First-principles data

diffusion of Cl along the Rh(111)–β-Si3N4(0001) coincidence boundary, 25:3 supercell match, relative rotation 30°, with the strain (2% and 2%) applied to Si3N4
functional: GGA-PBEsol
remark: the same calculation in r2SCAN missed its lab check; an idealized interface
segregation energy from its most stable site in bulk Rh (negative if bound): -2.22 eV

Al diffusion along the Σ9 (221)[1-10] symmetric tilt grain boundary in fcc Rh
functional: GGA-PBEsol
remark: the same calculation in r2SCAN missed its lab check
segregation energy from its most stable site in bulk Rh (negative if bound): -0.08 eV

N diffusion along the coincidence interface of Rh(111) with TiN(001), 16:11 supercell match, relative rotation 4.3°, with the strain (2.4% and -0.8%) applied to TiN
functional: RPBE
remark: the same calculation in r2SCAN missed its lab check; an idealized interface
segregation energy from its most stable site in bulk Rh (negative if bound): -1.16 eV